DFT results

When the Sn–As complex (Sn_Ga–As_Ga) in GaAs (charge 0, spin 1/2, about Cs symmetry, nucleus: As with 3 Ga at 2.43 to 2.45 Å and 1 As at 2.51 Å, 2.51 Å from the atom with the most spin, mean of 2 alike) is calculated with DD-PBE0 on HSE06 geometries (remark: the isotropic part lacks core polarization), the Fermi contact hyperfine constant of ⁷⁵As is 86.2 MHz and the ⁷⁵As dipolar hyperfine coupling A_dip (A∥ = A_iso + 2A_dip) is 27.4 MHz.